Simulation summary

CrV3S8 [P-6m2] | r²SCAN+rVV10 | chromium electric field gradient (V_zz) -5.48 ×10²¹ V/m² | chromium electric field gradient (EFG) asymmetry parameter 0.00 | unsigned quadrupole coupling constant (QCC) of Cr 19.9 MHz | highest-frequency Cr NQR line 9.94 MHz
Li2Fe2Cl7 [C2/m] | r²SCAN+U+rVV10 | ΔE to next VB (same spin) 1.24 eV